Computed values

Formula & Symmetry & System & Method & Result \\
\hline
PtCu6 & R-3m & (0001) biaxial strain, ε_∥ = -3%, ε_⊥ = 0 & PET-OMat-S (machine-learned potential) & energy relative to the unstrained cell 28.93 meV/atom; mean in-plane stress, positive in tension -13.59 GPa \\
ordered Sn0.25Ge0.75 & P-4m2 & (110) biaxial strain, ε_∥ = +2%, ε_⊥ = 0 & GFN1-xTB (tight binding) & energy relative to the unstrained cell 9.449 meV/atom; mean in-plane stress, positive in tension 2.746 GPa \\
zinc blende mercury selenide & - & +2.4% (001) biaxial strain & DFT (LDA) & energy relative to the unstrained cell 3.546 meV/atom; mean in-plane stress, positive in tension 0.864 GPa \\
titanium orthosilicate (TiSiO4) & Cmmm & +3% (001) biaxial strain & DFT (LDA) & energy relative to the unstrained cell 21.76 meV/atom; mean in-plane stress, positive in tension 12.63 GPa \\
Zn3S2Te & P3m1 & +2% (0001) biaxial strain & DFT (LDA) & energy relative to the unstrained cell 6.906 meV/atom; mean in-plane stress, positive in tension 2.667 GPa \\
ordered Hf0.25Ti0.75O2 & C222 & uniaxially strained by +0.75% along [100] & SevenNet-l3i5 (machine-learned potential) & energy relative to the unstrained cell 0.295 meV/atom; uniaxial stress, positive in tension 1.030 GPa \\
TiVO4 & P21/c & -2.4% uniaxial strain along [100], other dimensions held & PET-OMat-S (machine-learned potential) & energy relative to the unstrained cell 6.425 meV/atom; uniaxial stress, positive in tension -8.298 GPa \\
Ta2VMoP4 & Pm & uniaxially strained by +2% along [010] & PET-OMAD-S (machine-learned potential) & energy relative to the unstrained cell 3.348 meV/atom; uniaxial stress, positive in tension 3.604 GPa \\
Li8GeO6 & P63cm & uniaxially strained by +4.5% along [1-100] & PET-OMAD-S (machine-learned potential) & energy relative to the unstrained cell 6.611 meV/atom; uniaxial stress, positive in tension 4.918 GPa \\
dibarium silicide (Ba2Si) & Fm-3m & +1.5% (001) biaxial strain & rSCAN & energy relative to the unstrained cell 3.289 meV/atom; mean in-plane stress, positive in tension 0.805 GPa \\
W3MoSe6Te2 & Pm & -2.4% biaxial strain in the (001) plane & SevenNet-l3i5+D3(BJ) (machine-learned potential) & energy relative to the unstrained cell 14.41 meV/atom; mean in-plane stress, positive in tension -4.660 GPa \\
AgHgAsS3 & Cc & -3% biaxial strain in the (001) plane & DFT-PBEsol & energy relative to the unstrained cell 9.853 meV/atom; mean in-plane stress, positive in tension -2.355 GPa \\
ordered Cd0.5Hg0.5Se & P-4m2 & -0.5% (001) biaxial strain & PET-OMAD-S (machine-learned potential) & energy relative to the unstrained cell 0.176 meV/atom; mean in-plane stress, positive in tension -0.197 GPa \\
ordered BaZr0.5Ti0.5O3 & P4/mmm & under uniaxial strain of +3% in the [001] direction, other dimensions fixed & PET-OMat-S (machine-learned potential) & energy relative to the unstrained cell 10.15 meV/atom; uniaxial stress, positive in tension 7.245 GPa \\
ordered Ge0.1Si0.9 & I-4m2 & uniaxially strained by +1.6% along [100] & Tersoff (force field) & energy relative to the unstrained cell 2.266 meV/atom; uniaxial stress, positive in tension 2.251 GPa \\
BaReO3 & Pm-3m & +0.5% (111) biaxial strain & MACE-MPA-0 (machine-learned potential) & energy relative to the unstrained cell 0.462 meV/atom; mean in-plane stress, positive in tension 1.096 GPa \\